Simulation summary

Q: What does DFT-PBE give for the (11-20) surface of Hg2AsI in R3m (8.9 Å film)?
A: The electron affinity χ is 3.76 eV.

Q: What does DFT (LDA) give for a neutral Se-on-Te antisite in a sheet of Al2TeSe (36-atom cell) (remark: doubtful)?
A: The electron affinity χ is 3.98 eV.